First-principles data

As1 Na1 Ru1 (P2_1/c) by DFT-r2SCAN → magnetic moment 0.00 μB per atom
Rh1 Si2 Sr1 Tc1 (P4/nmm) by DFT-PBEsol → magnetic moment 0.00 μB per atom
As3 Be3 Li1 Na2 (P3m1) by r2SCAN+rVV10 → magnetic moment 0.00 μB per atom
Li1 O8 Sb3 (P2) by DFT (LDA) → magnetic moment 0.00 μB per atom
scandium vanadate (Cmcm) by r2SCAN+U → magnetic moment 0.00 μB per atom
(PH4)(PO2F2) (Cmme) by r2SCAN+rVV10 → magnetic moment 0.00 μB per atom
C4 Ir1 W5 (R-3m) by DFT-r2SCAN → magnetic moment 0.00 μB per atom
B2 Gd1 Na1 Pt6 (P6/mmm) by DFT-r2SCAN → magnetic moment 0.00 μB per atom
Fe1 O4 Ru1 (I4_1md) by DFT-r2SCAN → magnetic moment 0.00 μB per atom
Cl1 Co1 Te1 (P6_3/mmc) by r2SCAN+rVV10 → magnetic moment 0.00 μB per atom
CsRb2NaW2O8 (P-3m1) by DFT-r2SCAN → magnetic moment 0.00 μB per atom
4H-BaCrO3 (P6_3/mmc) by r2SCAN+U → magnetic moment 0.40 μB per atom
As1 Au2 Cs1 (P4/nmm) by DFT-r2SCAN → magnetic moment 0.00 μB per atom
Dy1 In3 Rh4 (Im-3m) by DFT-r2SCAN (remark: 4f moments left out) → magnetic moment 0.00 μB per atom
Hg1 Rb1 (P6_3/mmc) by DFT-r2SCAN → magnetic moment 0.00 μB per atom
defect chalcopyrite cadmium gallium selenide by DFT-HSE06 → magnetic moment 0.00 μB per atom